First-principles data

InGaS2 in P-6m2 was studied in LDA, where its directional harmonic mean hole mass ⟨1/mh*⟩⁻¹ equals 0.303 mₑ.
orthorhombic ordered Sn0.5Ge0.5O2 in Cmmm, no. 65 was studied in PBE, where its maximum distance from Sn to its first-shell neighbors equals 2.107 Å.
Within PBE, β-SiC is found to have a ΔE (vs. R3m phase) of 0.48 meV/atom.
monoclinic Ge2InSbTe5 in Cm, no. 8 (+1.5% biaxial strain in the (100) plane) was studied in PBE, where its volume equals 33.5 Å³ per atom.
monoclinic hafnium titanium nitride Hf2TiN3 in C2/m, no. 12 was studied in LAK, where its density of states within about 0.4 eV of the Fermi energy equals 0.333 states/eV per atom.
Within PBE, hexagonal Al-Mo-Co compound AlMoCo6 in P-6m2, no. 187 (+1.6% biaxial strain in the (11-20) plane, other dimensions held) is found to have a density of states within about 0.2 eV of the Fermi energy of 1.153 states/eV per atom, a spin polarization near the Fermi level of -64.90 %, a maximum local spin moment of 1.079 μ_B and a mean biaxial stress (tension positive) of 7.394 GPa.
rhombohedral cesium lithium lutetium chloride Cs2LiLuCl6 in R-3m, no. 166 was studied in r2SCAN, where its directional harmonic mean hole mass ⟨1/mh*⟩⁻¹ equals 1.907 mₑ.
Within LDA, cubic Pt-Co-Al compound PtCoAl2 in Fm-3m, no. 225 is found to have a lowest q = 0 optical phonon frequency ν_opt (minus sign if imaginary) of 153.9 cm-1.